First-principles data

r²SCAN+rVV10 predicts that Ni/TiN(111) (single adatom, 1 ML NH adsorbed at next-layer N sites) (remark: an idealized termination) has a nearest-neighbour distance to N at the preferred adsorption site of 1.87 Å, an elevation above the unadsorbed surface's outermost atom at the energetically lowest site of -0.40 Å, a Bader charge in the most favourable adsorption site of 0.43 e and an abs(μ_spin) on the adatom (Hirshfeld, lowest site) of 0.00 Bohr magnetons.
r²SCAN+rVV10 gives a single W adatom on bare AlN(10-10) a shortest interatomic distance to N at the top of the lowest hopping barrier of 1.87 Å, a transition-state height above the clean surface's topmost atom, for the lowest-barrier hop of 1.75 Å, a Bader charge at the saddle point of the lowest-barrier hop of -0.08 e and an unsigned Hirshfeld spin moment of the adatom in the transition state for the easiest hop of 3.43 Bohr magnetons.